Simulation summary

Formula; Space group; System; Functional; Result
HfZr₃Se₆Te₂; P3m1; (0001) biaxial strain, ε∥ = +1.5%, ε⊥ = 0; r2SCAN+D3(BJ); lowest q = 0 optical phonon frequency ν_opt (minus sign if imaginary) 14.58 cm⁻¹
KLiPtF₆; P312; -; r2SCAN meta-GGA; V/N 15.3 A^3/atom